Pb2NbZrO6 (P4/mmm, No. 123), -3% equibiaxial strain in (001) by PBE => length of lattice vector a 4.012 angstrom, lattice parameter c 8.465 angstrom, calculated density 8.465 g/cm^3, avg. NN distance r_NN 2.184 angstrom, shortest O nearest-neighbour distance 2.006 angstrom, maximum first-shell O–neighbour separation r_max 2.168 angstrom
ordered Ta0.5Nb0.5Te4 (P422, No. 89) by PBEsol => length of lattice vector a 6.505 angstrom, lattice parameter c 6.781 angstrom, calculated density 7.492 g/cm^3, avg. NN distance r_NN 2.865 angstrom